Formula  Symmetry  Functional  Remark  Formation energy [eV per atom]
SrVS3  Cmc21, No. 36  r2SCAN  doubtful: it includes the strain energy of another functional's geometry  -1.5
Al2Ga2NAs3  P3m1, No. 156  SevenNet-0 (machine-learned potential)  -  -0.3